DFT results

Task: estimate the ωB97M-V//r2SCAN+rVV10 result for Zr(NMe2)4 adsorbed on β-Si3N4(0001) with 6.0 OH and 6.0 NH per nm² (coverage 0.67 per nm², reacted: ZrC8H25N4 (with H from the surface, on O)) (remark: not checked against measurements; the surface is metastable, as it has a lower form; other products may be lower).
Answer: reactive adsorption energy from the gas (negative if exothermic) -2.21 eV

Q: What does PBEsol on rescaled r2SCAN geometries give for a freestanding 0.68-nm-thick (112)-oriented thin film of niobium arsenide [No. 109] (asymmetric slab of 6 atomic layers, ordered N adlayer of 3.2 atoms/nm² on the Nb-terminated top surface, T = 300 K, transport along [1-10]) (remark: not checked against measurements; functionals differ widely on its moments)?
A: The ballistic conductance per width (Fermi level shifted by -0.2 eV) is 1.20 G₀/nm, the ballistic conductance per width (Fermi level shifted by -0.1 eV) is 1.28 G₀/nm, the ballistic conductance per width (Fermi level shifted by +0.1 eV) is 1.71 G₀/nm and the ballistic conductance per width (Fermi level shifted by +0.2 eV) is 1.90 G₀/nm.

Q: What does r2SCAN+rVV10 give for ClF3 adsorbed on the clean Pd(111) surface (coverage 0.95 per nm², reacted: split into Cl (on Pd) and 3 × F (on Pd), 3 Cl-F bonds opened)?
A: The nonlocal dispersion term of the adsorption energy is -0.44 eV.

Task: estimate the r2SCAN ΔSCF on r2SCAN+rVV10 geometries result for a surface Co atom (bonded to 7 Si, and to I and Ti of the adsorbate; 0.4 Å below the adsorbate-free surface's top heavy atom; one of 2 alike) beside reacted TiI4 (split into I3Ti (on Co and Si) and I (on Co and Si)) on Si-terminated bare CoSi2(111) surface (outermost trilayer Si-Co-Si) (surface coverage 0.91 nm⁻²) (remark: its lab check passed, but had no case like this; its calibration, in a metal, may not carry over; other products may be lower).
Answer: core-level Co 2p3/2 binding energy (from the Fermi level, calibrated to one measured line) 778.43 eV

Q: What does r2SCAN+rVV10 on rescaled r2SCAN geometries give for P bound to the Ti vacancy in titanium mononitride [No. 225] (remark: not checked against measurements; the small cell strains the interstitial, raising its energy)?
A: The log10 of the vacancies per host atom needed to trap half of the P (100 °C) is -72.8, the log10 of the vacancies per host atom needed to trap half of the P (400 °C) is -40.5 and the log10 of the vacancies per host atom needed to trap half of the P (800 °C) is -25.6.

Q: What does harmonic transition-state theory on r2SCAN+rVV10//rev-vdW-DF2 give for the reaction Hf(CH3O)(MeCp)2(CH3)(NH)* + H* → Hf(CH3O)(MeCp)2(NH)* + CH4* on Hf/N-terminated HfN(100) (remark: the same calculation in rev-vdW-DF2 missed its lab check on barriers; a much lower path may exist)?
A: The log10 of the forward rate constant in s⁻¹ (200 °C, per site at unit coverages) is -12.9, the log10 of the forward rate constant in s⁻¹ (300 °C, per site at unit coverages) is -8.3, the log10 of the forward rate constant in s⁻¹ (400 °C, per site at unit coverages) is -5.0 and the log10 of the backward rate constant in s⁻¹ (300 °C, per site at unit coverages) is -14.4.

Q: What does rev-vdW-DF2 give for an ordered monolayer of the carboxylic acid C13H26O2 (R-COOH → RCOO* + H*, R = dodecyl, H* on a surface anion) on pristine (110) surface of rutile GeO2 (2.8 molecules/nm², 1 per cell) (remark: this kind of calculation missed its lab check; sensitive to the slab's thickness)?
A: The monolayer thickness (from the uncoated surface's top atom to the molecules', not counting H) is 9.8 Å.

Q: What does PBEsol give for Ge substituting for Al at the Σ5 (310)[001] symmetric tilt grain boundary in θ-CuAl2 (one solute atom per 0.91 nm²) (remark: not checked against measurements)?
A: The Rice-Wang change in the work of separation per solute atom (negative if embrittling) (solute left where the cleavage finds it) is -0.19 eV.

Task: estimate the ωB97M-V/SMD//B3LYP-D4 result for the aqueous cleavage of the Si-O bond of Si(OH)3-OPO(OH)2 (a cluster model of phosphosilicate glass) by water (helped by H3PO4) (3 further explicit waters, etchant at 1 mol/L, an alternative to the lowest path found, associative path) (remark: this method missed its lab check).
Answer: Gibbs energy barrier at 25 °C (largest rise from the reactants or any minimum reached first) 68.5 kJ/mol

Task: estimate the r2SCAN result for P at the Σ9 (114)[1-10] symmetric tilt grain boundary in fcc Cu (most stable site, one solute atom per 1.08 nm²).
Answer: shortest P-Cu distance from the solute 2.37 Å, Bader charge of the P solute -0.55 e and Voronoi volume of the P solute 11.3 Å³

Task: estimate the optB88-vdW//rev-vdW-DF2 result for the reaction Rh(CH2CHCH2)3* + O* → Rh(CH2CHCH2)2* + CH2CHCH2O* on Rh(111) (remark: this method puts whole depositions too far uphill).
Answer: reaction energy (each species adsorbed separately) -1.30 eV

Task: estimate the r2SCAN+rVV10 result for SiH2I2 adsorbed on the clean Pt(111) surface (coverage 0.94 per nm², reacted: split into SiH (on Pt), H (on Pt) and 2 × I (on Pt), 1 Si-H and 2 I-Si bonds opened).
Answer: nonlocal dispersion term of the adsorption energy -0.84 eV

Q: What does rev-vdW-DF2 give for Ni(PF3)4 adsorbed on Al/Ni-terminated NiAl(110) precovered with 2.4 CH3 per nm² (1.64 nm² cell)?
A: The longest Ni-P bond length within the adsorbate is 2.10 Å and the F-P bond length within the adsorbate is 1.58 Å.

Task: estimate the DD-RSH-CAM result for a C_Zn center in MgZn3Se4 [No. 215] (alloy with ordered site occupancies).
Answer: transition level above valence band (+2/+1) 1.32 eV, transition level below conduction band (+2/+1) 2.05 eV, transition level above valence band (-1/-3) 3.07 eV and transition level below conduction band (-1/-3) 0.30 eV

Task: estimate the harmonic transition-state theory on r2SCAN+rVV10//rev-vdW-DF2 result for the reaction NiCp(NO)* → Ni(cyclo[CCHCHCHCH])(NO)* + H* on Si-terminated NiSi2(111) precovered with 5.2 I per nm² (cell cross-section 1.15 nm^2) (remark: the same calculation in rev-vdW-DF2 missed its lab check on clean surfaces' barriers; an adsorbed state may be short-lived; may be too fast, as any rise to the separated fragments isn't counted).
Answer: log10 of the forward rate constant in s⁻¹ (200 °C) 1.0, log10 of the forward rate constant in s⁻¹ (300 °C) 3.3 and log10 of the forward rate constant in s⁻¹ (400 °C) 4.9

Task: estimate the ωB97M-V//ωB97X-D3(BJ) result for gaseous CoCp(vtms) (name: (cyclopentadienyl)(vinyltrimethylsilane)cobalt) (remark: not checked against measurements; a ground state's spin is unsure).
Answer: adiabatic ionization energy 6.46 eV